1. MoPd4 [I4/mmm]: PET-MAD-S 1.6 (machine-learned potential) lowest optical phonon at the zone centre (negative if imaginary) 72.27 cm⁻¹